{"compound": "C diffusion along the coincident-site Ir(111)/TaN(0001) heterointerface (Ta-terminated, WC-type TaN)", "system": "lattices matched 16:13 by surface cells, in-plane rotation 13.9°, TaN lattice strained to fit by 2.7% and 2.7%", "method": "DFT-r2SCAN", "remark": "this method missed its lab check; an idealized interface", "carbon interstitial migration energy in the [-101] direction [eV]": 2.75, "carbon interstitial migration energy in the [1-21] direction [eV]": 2.75}
{"compound": "β-trisilicon tetranitride", "space_group": "P63/m, No. 176", "system": "Gd substituting for Si", "method": "r²SCAN with HSE06 band edges", "remark": "the carriers may be the host's own; a charge may not be stable; an unsure finite-size correction; the host's gap may be too narrow; this method missed its lab check; 4f levels left out", "trap level Et − Ev (-1/-3) [eV]": 5.71, "trap depth Ec − Et (-1/-3) [eV]": 0.06}
{"compound": "NbSi2", "space_group": "P6222", "system": "Ti on Nb's site, rich limits set by the pure elements or spontaneous vacancies, ignoring other compounds", "method": "optB86b-vdW on r²SCAN geometries", "remark": "not checked against measurements", "solution energy of Ti under Nb-rich conditions, relative to bulk Ti [eV]": -0.11, "solution energy of Ti under Si-rich conditions, relative to bulk Ti [eV]": -1.71}
{"compound": "single Bi adatom on uncoated AlN(10-10)", "method": "r²SCAN+rVV10", "minimum adatom–N distance in the ground-state adsorption geometry [Å]": 2.30, "height h at the preferred adsorption site, above the top atom of the clean surface [Å]": 2.06, "Bader charge at the most stable site [e]": -0.09, "abs(ms) of the adatom from Hirshfeld partitioning, lowest-energy adsorption site [μB]": 0.82}
{"compound": "wurtzite gallium(III) nitride", "space_group": "P63mc, No. 186", "system": "complex of Cd substituting for Ga and Cd substituting for Ga, charge -1, spin 1/2, about Cs symmetry, nucleus: Cd with 4 N at 2.15 to 2.19 Å, part of the defect, 2.19 Å from the atom with the most spin, the higher in isotropic coupling's size of 2 such", "method": "PBEsol on HSE06 geometries", "N↑ − N↓ in the atom's Voronoi cell [electrons]": 0.037}
{"compound": "hydroxylated monoclinic HfO2(-111), with 2.3 terminal OH and 2.3 bridging OH per nm²", "system": "Cl atom (bonded to Ga, and to Hf of the surface; one of 2 alike) of intact adsorbed GaCl3, coverage 0.76 per nm²", "method": "r²SCAN ΔSCF on r²SCAN+rVV10 geometries", "remark": "its lab check passed, but had no case like this", "BE(Cl 2p3/2) relative to E_vac of the surface prior to adsorption (single-line experimental calibration) [eV]": 204.32}
{"compound": "Nb at the (11-23)[1-100] symmetric tilt grain boundary of hcp Ru", "system": "A = 0.83 nm² per solute", "method": "DFT-PBEsol", "remark": "the same calculation in r2SCAN missed its lab check", "E_seg at the most favorable segregation site, relative to a substitutional site in bulk Ru (negative if bound) [eV]": -0.95}
{"compound": "GaAs:Hg (F-43m, N_Hg = 3.4×10²⁰ cm⁻³, 1.56% of Ga sites)", "system": "periodically repeated neutral dopants, lattice constants fixed at the undoped r2SCAN values, no SOC", "method": "DFT-r2SCAN", "remark": "not checked against measurements", "doped-to-undoped band velocity ratio at the Fermi surface, corrected for supercell band folding": 0.92, "band-unfolding weight on the Fermi surface [%]": 78, "fraction of the band's weight on mercury at the Fermi surface [%]": 4.8, "host band weight on the substitution site before doping (at the Fermi surface) [%]": 0.4}
{"compound": "amorphous In-Ga-Zn oxide (In:Ga:Zn = 1:3:6)", "system": "O atom (of a hydroxyl; neighbours Zn at 1.95 Å (which has 4 O), Zn at 2.02 Å (4 O), Zn at 2.30 Å (5 O); H at 0.974 Å; 0.97 Å from the defect) at interstitial H (charge -1; as a hydroxyl; nearest metals Zn at 2.6 Å, Zn at 2.6 Å, Zn at 2.6 Å, Ga at 2.7 Å and Zn at 2.7 Å)", "method": "LAK ΔSCF on r²SCAN geometries", "remark": "a learned potential made the glass; metals trap two of the electrons, and in HSE06 such forms are almost never as stable as charge +1; includes a lasting rearrangement of the glass; without the cell's charged background, about 0.2 eV higher per unit of positive charge", "O 1s core-level binding energy shift relative to the O average in the defect-free film [eV]": 0.97}
{"compound": "zinc-blende gallium(III) phosphide", "system": "complex of O substituting for P and Te substituting for P, charge +1, spin 1/2, about C1 symmetry, nucleus: P with 4 Ga at 2.34 to 2.36 Å, 2.36 Å from the atom with the most spin", "method": "DFT-HSE06", "remark": "this charge is never the stable one; the isotropic part lacks core polarization", "isotropic ³¹P hyperfine coupling constant [MHz]": 76.6, "dipolar ³¹P hyperfine coupling T (A∥ = A_iso + 2T) [MHz]": 13.2}
{"compound": "α-PdCl2(110) surface", "system": "reaction Pd(CH3CN)* + 2 Cl* → Pd vacancy + PdCl2(CH3CN)(g) at a top Pd atom (originally bonded to 4 Cl), 1.55 nm² surface cell", "method": "RPBE//r²SCAN+rVV10", "remark": "not checked against measurements; a state may be metastable", "desorption energy (E_des) of the etch product [eV]": 1.34}
{"compound": "amorphous In-Ga-Zn-O (In:Ga:Zn = 1:3:2)", "system": "O atom (bonded to 1 In, 1 Ga and 1 Zn at 1.88 to 2.08 Å), defect-free, melt-quenched sample 8", "method": "DFT-r2SCAN", "remark": "such values missed their lab check; a learned potential made the glass", "¹⁷O quadrupole coupling constant (C_Q) [MHz]": 2.90, "asymmetry ηQ of the quadrupole coupling tensor": 0.42}
{"compound": "single Mg adatom on Si(100)-(2×1), with one OH and one H on each dimer, and every OH on the same side of the row", "method": "DFT-PBEsol", "remark": "the same calculation in r2SCAN+rVV10 missed its lab check on barriers; the adatom is only metastable, as it can react with the surface", "lowest hopping diffusion barrier [eV]": 0.434, "ΔE_hop, second easiest direction [eV]": 0.895}
{"compound": "hafnium orthosilicate", "space_group": "I41/amd, No. 141", "system": "complex of Al substituting for Si and La substituting for Hf, charge -1, spin 1/2, about C1 symmetry, nucleus: La with 8 O at 2.30 to 2.48 Å, part of the defect, 4.8 Å from the atom with the most spin", "method": "DD-PBE0 on HSE06 geometries", "N↑ − N↓ in the atom's Voronoi cell [electrons]": 0.006}
{"compound": "rock-salt magnesia", "system": "complex of B substituting for Mg and N substituting for O, Q = +1, S = 1/2, point group ~Cs", "method": "PBEsol on HSE06 geometries", "remark": "this charge is never the stable one", "total net spin on boron atoms [electrons]": -0.01, "total net spin on magnesium atoms [electrons]": 0.03, "total net spin on nitrogen atoms [electrons]": 0.59, "total net spin on oxygen atoms [electrons]": 0.39}
{"compound": "initially bare 4H-SiC(11-20) slab + 3.7 O nm⁻²", "system": "reaction 1/2 O2(g) → O(surface), 1.07 nm² surface cell", "method": "RPBE//r²SCAN+rVV10", "remark": "r2SCAN+rVV10 missed its lab check on metals; a lower structure may exist; a rebuilt layer, which a real surface needn't reach", "average reaction energy from zero to this coverage [eV]": -3.74, "mean reaction energy between 0.9 nm⁻² and this coverage [eV]": -4.14}